Computed values

When an oxygen-site vacancy complexed with the hydrogen interstitial in hexagonal La2O3 (charge -3, spin 1, on the O site with 4 La at a mean 2.39 Å, about C3v symmetry, nucleus: La with 6 O at 2.41 to 2.87 Å, 3.71 Å from the atom with the most spin) is calculated with PBEsol on HSE06 geometries (remark: not fully relaxed), the Voronoi spin population of the atom is 0.156 electrons.
When the reaction SiHCl3* → SiHCl2* + Cl* on Ni/Si-terminated NiSi(111) precovered with 1.9 (Cp) per nm² (1.54 nm² cell) is calculated with rev-vdW-DF2 (remark: this method missed its lab check on clean surfaces' barriers; the surface itself rearranges; the layer rearranges into a higher form than its reference, and a lower one may exist; a lower path, on which other bonds change too, may exist; the clean surface was searched harder than the layer; the saddle is mainly another motion than the bond's breaking; the clean surface's cell may differ in width), the coverage-induced shift of the transition-state energy from its clean-surface value, both relative to the gas phase is 0.24 eV.
When Sc on Hf's site next to W on Hf's site in HfZrO4 in Pc (polar orthorhombic phase, Hf and Zr in alternate (001) planes, charge +1) is calculated with r²SCAN (remark: such values missed their lab check), the initial-state chemical shift of the oxygen 1s binding energy for one atom 2.9 Å from the centre of the defect, referenced to the perfect lattice is 0.01 eV, the initial-state chemical shift of the oxygen 1s binding energy for one atom 3.0 Å from the centre of the defect, referenced to the perfect lattice is 0.00 eV, the initial-state chemical shift of the oxygen 1s binding energy for one atom 3.1 Å from the centre of the defect, referenced to the perfect lattice is 0.71 eV, the initial-state chemical shift of the oxygen 1s binding energy for one atom 3.7 Å from the centre of the defect, referenced to the perfect lattice is 1.01 eV, the initial-state chemical shift of the oxygen 1s binding energy for one atom 3.8 Å from the centre of the defect, referenced to the perfect lattice is -0.04 eV and the initial-state O 1s core-level binding-energy shift relative to the perfect crystal (single atom 3.9 Å from the defect center, lower value of the 2 inequivalent sites at that distance) is 0.09 eV.
We ran r²SCAN on Cl substituting for Cu at the coincidence interface of Al-terminated θ-CuAl2(001) with N-terminated WC-type TaN(0001) (substituting for Cu 2.5 Å from the interface plane, one solute atom per 1.08 nm², matched at 3:15 surface cells, rotated by 15°, TaN strained by 0.1% and -3.7%) (remark: not checked against measurements; an idealized interface, with no sites tried inside the TaN) and found that its segregation energy from its most stable form, off the lattice sites beside an empty Cu site, in bulk CuAl2 (negative if bound) is -1.50 eV.
When a single W adatom on Al(111) is calculated with transition-state theory on RPBE (remark: the same calculation in r2SCAN+rVV10 missed its lab check on barriers; functionals disagree on its spin; the prefactor is assumed, and may be tenfold off), the per-path rate constant for hopping in the lowest-barrier direction at 25 °C is 1.4e+09 s⁻¹, the per-path rate constant for hopping in the lowest-barrier direction at 100 °C is 9.7e+09 s⁻¹, the per-path rate constant for hopping in the lowest-barrier direction at 250 °C is 9.3e+10 s⁻¹ and the per-path rate constant for hopping in the lowest-barrier direction at 400 °C is 3.4e+11 s⁻¹.
When Si-Ge bond oxidation by H2O2 + NH3 in water (SiGe, cluster model SiH(GeH3)(OH)-GeH3) (3 further explicit waters, etchant at 1 mol/L, its parts already together, multistep oxidation) is calculated with ωB97M-V/C-PCM//B3LYP-D4 (remark: this method missed its lab check; the change with temperature is unreliable; ωB97M-V's barriers for Ge and SiGe are far above those from measured etch rates), the log10 of the pseudo-first-order Eyring rate constant per bond in s⁻¹ at 80 °C and 1 mol/L preassociated etchant is 4.0.
We ran LAK on r²SCAN geometries on a Ga atom (bonded to 4 O; 3.09 Å from the defect) at interstitial H (charge +1; as a hydroxyl; nearest metals Zn at 2.4 Å, Zn at 2.5 Å, Zn at 2.7 Å, Zn at 2.8 Å and Ga at 3.1 Å) in amorphous indium gallium zinc oxide with an atomic ratio of In:Ga:Zn = 3:1:2 (remark: such values missed their lab check; a learned potential made the glass) and found that its ⁷¹Ga quadrupole coupling constant (C_Q) is 17.4 MHz.
We ran r²SCAN+rVV10//rev-vdW-DF2 on SiClF3(a) → SiF3(a) + Cl(a) on Si-terminated t-WSi2(112) predosed to a coverage of 9.6 F atoms/nm² (1.24 nm² cell) (remark: the same calculation in rev-vdW-DF2 missed its lab check on clean surfaces' barriers; the surface itself rearranges; the barrier may be too high, as the path starts above the reactants' lowest state; the layer rearranges into a higher form than its reference, and a lower one may exist; may include a further rebuilding of the surface) and found that its activation energy from the adsorbed reactant is 2.30 eV.
We ran r²SCAN ΔSCF on HSE06 geometries on a Ga atom (bonded to 3 O at 1.86 to 1.91 Å and 1 N at 1.87 Å; bonded to the added N; 2.6 Å into the amorphous InGaZnO4 from the interface) at an O vacancy with added N (charge -1; 1.3 Å into the amorphous InGaZnO4 from the interface) in a stack of amorphous SiO2 film on amorphous InGaZnO4 (remark: atoms' shifts narrowly missed their lab check; one small model of the interface) and found that its Ga 2p core-level shift relative to the same atom in the defect-free structure is -0.61 eV.
We ran RPBE//rev-vdW-DF2 on the reaction CHCHCCHCHCHCCH* + O* → CHCHCCHCHCHCC* + OH* on the Rh(100) surface (remark: not checked against measurements) and found that its reaction energy relative to isolated adsorbed species, without coadsorbate interactions is 0.10 eV.
When an ordered monolayer of the phosphonic acid C8H19O3P (R-PO(OH)2 → RPO3H* + H*, R = octyl, H* on a surface anion) on bare tetragonal SrTiO3(001), TiO2-ended (4.95 molecules per nm², 3 per cell) is calculated with rev-vdW-DF2 (remark: this kind of calculation missed its lab check; such tilts were far too large; a proton has passed between the heads, so the equation gives their average form), the mean tilt angle θ of the tails relative to the surface normal is 28.3 °.
We ran ωB97M-V/C-PCM//B3LYP-D4 on the cleavage of the B–O bond in the borosilicate glass model cluster B(OH)2-OSi(OH)3 by aqueous H3PO4 (6 further explicit waters, etchant at 1 mol/L, associative path) (remark: this method missed its lab check) and found that its Gibbs free energy of the reactant complex relative to the separated reactants at 25 °C is 8.1 kJ mol⁻¹, its ΔG‡(TS1) vs. separated reactants (B–O formation + H transfer, 25 °C) is 35.8 kJ mol⁻¹, its G_rel of the intermediate (adduct, 25 °C, separated reactants as reference) is 40.8 kJ mol⁻¹, its Gibbs energy of the B–O cleavage/H-transfer transition state TS2 at 25 °C relative to the reactants at infinite separation is 56.7 kJ mol⁻¹ and its G_rel of the product complex (25 °C, reference: infinitely separated reactants) is 55.7 kJ mol⁻¹.
When an MFM capacitor at 0 V (ferroelectric: Pca21 Hf0.5Zr0.5O2 (001), both electrodes: Si-terminated CoSi2 (001)) (8 cation planes thick, ordered alloy, fluorite-type CoSi2 strained to fit the film, abrupt single-domain model, polarization counted from cubic fluorite, with 1/2 O added for each outermost cation at its top interface, polarized away from the top interface) is calculated with r²SCAN+rVV10 (remark: not checked against measurements; the electrode is strained by up to 5.1%), the ratio of the out-of-plane polarization in the middle of the film to that of the bulk is 83 %.
We ran DD-r²SCAN on boron-site beryllium complexed with arsenic-site carbon in zinc-blende BAs (in its lowest form at each charge) (remark: not checked against measurements) and found that its lowest principal value of the force dipole tensor at defect charge q = -1, Fermi level at the top of the valence band (positive when it dilates the crystal) is -10.3 eV, its middle eigenvalue of the elastic dipole tensor, charge state -1, EF at the valence band maximum (positive for lattice expansion) is -8.8 eV and its largest principal value of the elastic dipole tensor in charge state -1 with the Fermi level at the VBM (positive for lattice expansion) is -8.8 eV.
When the reaction O-BCl2* + N2H4 → O-BCl(NHNH2)* + HCl (co-reactant's ligand exchange; following O-H* + BCl3 → O-BCl2* + HCl; the grafted B is bonded to one O of the surface) on α-cristobalite SiO2(101) with 4.9 single silanols per nm² (1.63 nm² cell) is calculated with r²SCAN+rVV10 (remark: the saddle covers only part of the step; so low a frequency is only rough), the TS imaginary frequency (lower bound) is 136 cm-1.
We ran r²SCAN on an O atom (neighbours Ga at 1.79 Å (which has 4 O), Ga at 1.91 Å (5 O), Ga at 2.01 Å (4 O); 2.52 Å from the defect) at interstitial H (charge -1; as H on metal; nearest metals Ga at 1.6 Å, Ga at 2.3 Å, Ga at 2.6 Å, Ga at 3.0 Å and Ga at 3.2 Å) in amorphous Ga-Zn oxide (Ga:Zn = 5:1) (remark: such values missed their lab check; a learned potential made the glass; usually not the lowest form at this charge) and found that its ¹⁷O quadrupolar coupling constant C_Q is 5.46 MHz and its η (EFG) is 0.68.
When a Zn atom (bonded to 4 O; to 5 O without the defect; 3.17 Å from the defect) at interstitial H (charge -1; as H on metal; nearest metals Zn at 1.8 Å, In at 1.9 Å, In at 2.3 Å, Zn at 2.8 Å and Zn at 3.2 Å) in amorphous In-Zn-O with In:Zn = 1:2 is calculated with r²SCAN (remark: such values missed their lab check; a learned potential made the glass; usually not the lowest form at this charge; includes a lasting rearrangement of the glass; the sign means little, as η is near 1), the C_Q (e²qQ/h) of ⁶⁷Zn is 26.0 MHz and the η (EFG) is 0.98.
We ran RPBE on Ta solute at the CSL-matched Mo(110)‖Ti(0001) interface (one solute atom per 1.05 nm², matched at 15:14 surface cells, rotated by 0.4°, Ti strained by 1.4% and -0.6%) (remark: the same calculation in r2SCAN missed its lab check; an idealized interface, with no sites tried inside the Ti; the partner has distorted; the host has moments that may be an artifact) and found that its Rice-Wang embrittlement energy per solute atom, signed negative for embrittlers and positive for cohesion enhancers, solute ending up on the Ti fracture surface is 2.27 eV.
We ran HSE06 on titanium-site gold in anatase (TiO2) and found that its nearest-neighbour Au–O distance, charge state +1 is 1.96 Å, its displacement of Au from the lattice site in charge state +1 is 0.00 Å, its nearest-neighbour Au–O distance, charge state -1 is 1.93 Å and its displacement of Au from the lattice site in charge state -1 is 0.75 Å.
We ran optB88-vdW//rev-vdW-DF2 on MoCp2Cl2 adsorbed on Mo(110) precovered with 6.8 Cl per nm² (1.75 nm² cell) (remark: the same calculation in rev-vdW-DF2 missed its lab check on clean surfaces; an adsorbed state may be short-lived) and found that its E_ads (negative if bound) is -1.64 eV.
We ran r²SCAN+rVV10 on the reaction CH3(g) + H* → CH4(g) (abstraction by a radical) at a surface N atom on H-covered AlN(000-1) (H on three top atoms in four, 1.00 nm² cell) and found that its TS bond length of the new C-H bond is 1.31 Å, its saddle-point distance R(N···H) of the bond broken in the reaction is 1.29 Å and its TS imaginary frequency (lower bound) is 1446 cm-1.
We ran r²SCAN on an O atom (bonded to 1 Ga and 3 Zn; 3.91 Å from the defect) at interstitial H (charge +1; as a hydroxyl; nearest metals Ga at 2.4 Å, Ga at 2.5 Å, Zn at 2.8 Å, In at 3.4 Å and Zn at 3.5 Å) in amorphous indium gallium zinc oxide with an atomic ratio of In:Ga:Zn = 1:3:6 (remark: such values missed their lab check; a learned potential made the glass) and found that its ¹⁷O quadrupolar coupling constant C_Q is 2.93 MHz and its η (EFG) is 0.66.
We ran PBEsol ΔSCF on r²SCAN+rVV10 geometries on a C atom (bonded to H, 2 C and Co; C-C 1.46 Å, C-Co 2.11 Å) of intact adsorbed CoCp2 on clean Ru(0001) (coverage 0.99 per nm²) (remark: not checked against measurements; may be in another magnetic state) and found that its work-function-corrected C 1s binding energy shift vs. C with 4 bonded H neighbours in CH4 vapour (Φ of the adsorbate-free surface added) is -0.52 eV.
We ran ωB97X-D3(BJ) on the gas-phase protolysis Nb((CH3)3CN)(N(CH3)2)3 + (CH3)2NNH2 → Nb(CH3N(CH3)NH)((CH3)3CN)(N(CH3)2)2 + HN(CH3)2 and found that its distance between the Nb and N atoms of the reacting bond in the first reactant is 2.00 Å, its Mayer bond order of the reacting Nb-N bond in the first reactant is 0.85, its Nb Hirshfeld charge (first reactant) is 0.78 e, its reacting H-N bond distance in reactant 2 is 1.01 Å and its Mayer bond order of the reacting H-N bond in the second reactant is 0.99.